Computed values

CdSiSeTe2 in R3m, no. 160, sheet, 1 layer by rev-vdW-DF2 -> density of states N(E) averaged over approximately EF ± 0.2 eV 0.378 states/eV per atom
FeCo3 in P4/mmm by GGA-PBE -> density of states N(E) averaged over approximately EF ± 0.2 eV 1.040 states/eV per atom, Fermi-surface average of vF 3.120 10⁵ m/s, spin polarization near the Fermi level -70.71 %, max. atomic spin moment ms 2.697 μB
CoCuAl3 intermetallic in P3m1, no. 156 by GGA-PBEsol -> density of states N(E) averaged over approximately EF ± 0.2 eV 0.273 states/eV per atom
white tin (tin), (100) surface plane, 8.9 Å film by GGA-PBE -> density of states N(E) averaged over approximately EF ± 0.2 eV 0.591 states/eV per atom
TaB in Cmcm, (001) surface, 4.7 Å film by r²SCAN -> density of states N(E) averaged over approximately EF ± 0.2 eV 0.333 states/eV per atom
CdSnSb2, (11-20) film, about 7 Å thick (on the ordered crystal's own axes), with P for the outermost Sb by GGA-PBEsol (remark: doubtful: the k-mesh, or the interpolation on it, may be too coarse) -> density of states N(E) averaged over approximately EF ± 0.2 eV 0.483 states/eV per atom
(001)-oriented E-phase TiNiSi surface, 13.9 Å film by r²SCAN -> density of states N(E) averaged over approximately EF ± 0.2 eV 0.608 states/eV per atom
CuCrF4 in Cmmm, (100) surface, 13.5 Å film by GGA-PBE -> density of states N(E) averaged over approximately EF ± 0.2 eV 0.426 states/eV per atom, max. atomic spin moment ms 2.816 μB
tantalum tungsten nitride TaWN2 in Pmn21, no. 31, (100) surface plane, 6.1 Å film by r²SCAN -> density of states N(E) averaged over approximately EF ± 0.2 eV 0.316 states/eV per atom
(0001)-oriented D019 Ti3Sn surface, 9.4 Å film by RPBE -> density of states N(E) averaged over approximately EF ± 0.2 eV 1.459 states/eV per atom
WCu intermetallic in P4/nmm, no. 129 by GGA-PBEsol -> density of states N(E) averaged over approximately EF ± 0.2 eV 0.536 states/eV per atom
(110)-oriented WGeSi surface in I4mm, no. 107, 9.2 Å film by DFT-LDA -> density of states N(E) averaged over approximately EF ± 0.2 eV 0.598 states/eV per atom